First-principles data

We ran PBEsol on HfZrGa [No. 46] and found that its density of states within about 0.4 eV of the Fermi energy is 0.955 states/eV per atom and its energy relative to the composition-weighted average of Zr2Ga and Hf2Ga in their I4/mcm forms is 2.675 meV/atom.
We ran PBE on B2 cobalt aluminide [No. 221] (remark: doubtful: the average over energy may be far from the value at the Fermi level itself, and can even change the other way) and found that its density of states within about 0.4 eV of the Fermi energy is 0.444 states/eV per atom.
We ran PBEsol on NaHg2SI [No. 123] (remark: doubtful) and found that its density of states within about 0.4 eV of the Fermi energy is 0.165 states/eV per atom.
When PdPtSi2 [No. 26] is calculated with LAK, the density of states within about 0.4 eV of the Fermi energy is 0.237 states/eV per atom.
When Au2GaSn2Sb [No. 115] is calculated with PBE (remark: doubtful), the density of states within about 0.4 eV of the Fermi energy is 0.485 states/eV per atom.
We ran PBEsol on a neutral missing C atom (site 2 of 3) in Ta3NbC4 [No. 47] (32 atoms per supercell) and found that its density of states within about 0.4 eV of the Fermi energy is 0.336 states/eV per atom.
We ran PBEsol on a neutral Cu vacancy in Cu2Mn2AsSb [P4mm] (24-atom cell) and found that its density of states within about 0.4 eV of the Fermi energy is 0.437 states/eV per atom, its spin polarization near E_F is -1.65 %, its net spin magnetisation per cell is 1.059 Bohr magnetons and its maximum site-projected spin moment is 3.456 Bohr magnetons.
We ran WC on Bi-site Sb in manganese bismuth [No. 194] (25% Sb substitution) (remark: doubtful) and found that its density of states within about 0.4 eV of the Fermi energy is 0.796 states/eV per atom and its spin polarization near E_F is -26.04 %.